1. Co1 Ho1 Si2 in Cmcm: r2SCAN mean screening shift of Co 2p3/2 -0.05 eV